According to PBEsol, a (10-10) surface slab of Ru (about 12 Å thick, with Ni for the outermost Ru) has a density of electronic states g(E) within roughly 0.2 eV on either side of the Fermi level of 1.161 states/eV per atom. According to r2SCAN, a Nb2Mo3(100) slab in C2/m (13.0 Å film) has a density of electronic states g(E) within roughly 0.2 eV on either side of the Fermi level of 0.711 states/eV per atom. At the LDA level, GeSi4C in Cm shows a density of electronic states g(E) within roughly 0.2 eV on either side of the Fermi level of 0.077 states/eV per atom. At the r2SCAN level, a SrSnP(100) slab in P4/nmm (8.6 Å film) (remark: doubtful: the k-mesh, or the interpolation on it, may be too coarse) shows a density of electronic states g(E) within roughly 0.2 eV on either side of the Fermi level of 0.307 states/eV per atom. At the AM05 level, a C11b WSi2(001) slab (7.8 Å film) shows a density of electronic states g(E) within roughly 0.2 eV on either side of the Fermi level of 0.600 states/eV per atom. At the r2SCAN level, a Cu3Au-type ScIr3(111) slab (11.2 Å film) shows a density of electronic states g(E) within roughly 0.2 eV on either side of the Fermi level of 0.942 states/eV per atom. At the PBEsol level, a fcc Au(110) slab (17.3 Å film) shows a density of electronic states g(E) within roughly 0.2 eV on either side of the Fermi level of 0.283 states/eV per atom. At the PBEsol level, CoSe in P63/mmc shows a density of electronic states g(E) within roughly 0.2 eV on either side of the Fermi level of 0.921 states/eV per atom.